crystal & space group & case & theory & remark & result \\
\hline
CaLaIn₂ & I4/mmm, no. 139 & - & PET-OMat-S (machine-learned potential) & - & shear modulus (Hill average) 21.92 GPa; Young's modulus (Hill average) 55.76 GPa; elastic constant C11 70.52 GPa; elastic constant C12 15.20 GPa; elastic constant C13 33.57 GPa; elastic constant C33 62.57 GPa \\
TaSe₂ & P6₃/mmc, no. 194 & substitutional Bi on the Ta site, sublattice concentration 1/8 & PBE+D3(BJ) & doubtful & density of states within about 0.4 eV of the Fermi level 0.564 states/eV per atom \\
GaAlSb2 & P3m1 & (11-20) surface, 4.4 Å film & DFT (PBE) & - & mean distance to the nearest neighbour 2.642 Å; distance between the film's outermost nuclei 2.768 Å; shortest distance between two atoms 2.635 Å \\
InGa₃Al₂P₂As₄ & P1, no. 1 & neutral P antisite on the As site (site 4 of 8), 24-atom supercell & HSE03 & - & theoretical widest gap near the Fermi level 1.754 eV; theoretical gap between filled and empty levels 1.754 eV \\